First-principles data

LaYO3 [Ibca], K_i center
functional: r2SCAN, against HSE06's band edges
donor level below the CBM: 0.95 eV
distance of the deepest charge transition level from the closer band edge: 0.95 eV

ScMgCu4(110) slab [F-43m]
functional: r²SCAN
workfunction: 4.15 eV

Zr33PdAu11C30 [P31m]
functional: r²SCAN
magnetization M: 0.00 Bohr magnetons per atom

La16MnIr7O48 [P-1]
functional: r²SCAN
remark: the magnetic order is undecided
magnetization M: 0.14 Bohr magnetons per atom

GeSi11C12(010) slab [Pm], against: water
functional: HSE06, as a correction to r2SCAN+rVV10
IP (HSE06): 6.22 eV
electron affinity χ calculated with HSE06: 3.17 eV

Ru3BiSb5 [P21]
functional: r2SCAN+rVV10
formation energy: -0.23 eV atom⁻¹

K2AgNbS4 [Fddd]
functional: r2SCAN+rVV10
electron DOS mass: 1.84 m0
m*_DOS,h: 2.52 m0
minimum interband spacing to the next-higher band over near-edge electron states: 0.01 eV
electron effective mass in the lightest direction: 1.31 m0
effective electron mass m_n* in the direction of largest mass: 2.74 m0
magnitude of the exchange splitting of the conduction band edge: 0.00 eV

KNb2PS2 [P63/mmc]
functional: r²SCAN
formation energy: -1.29 eV atom⁻¹